DFT results

## a-InGaZnO (In:Ga:Zn = 2:1:3), Zn atom (bonded to 4 O; 2.22 Å from the defect) at interstitial H (charge +1; as a hydroxyl; nearest metals Zn at 2.2 Å, Zn at 2.4 Å, Zn at 2.4 Å, Zn at 2.5 Å and Zn at 3.2 Å)
HSE06 on r2SCAN geometries results
remark: such values missed their lab check; a learned potential made the glass; includes a lasting rearrangement of the glass
⁶⁷Zn NMR quadrupolar coupling parameter C_Q: 33.0 MHz

## amorphous InZnO_x (In/Zn = 5/1), Zn atom (bonded to 4 O at 1.93 to 1.98 Å), sample 7, generated by quenching, no defect introduced
LAK on r2SCAN geometries results
remark: such values missed their lab check; a learned potential made the glass
⁶⁷Zn NMR quadrupolar coupling parameter C_Q: 12.1 MHz

## amorphous GaZnO_x (Ga/Zn = 1/5), Zn atom (bonded to 4 O at 1.91 to 2.09 Å), sample 4, generated by quenching, no defect introduced
LAK on r2SCAN geometries results
remark: such values missed their lab check; a learned potential made the glass
⁶⁷Zn NMR quadrupolar coupling parameter C_Q: 27.6 MHz

## a-InGaZnO (In:Ga:Zn = 10:1:1), Zn atom (bonded to 4 O at 1.89 to 1.99 Å), sample 7, generated by quenching, no defect introduced
r2SCAN with semicore states results
remark: such values missed their lab check; a learned potential made the glass
⁶⁷Zn NMR quadrupolar coupling parameter C_Q: 31.1 MHz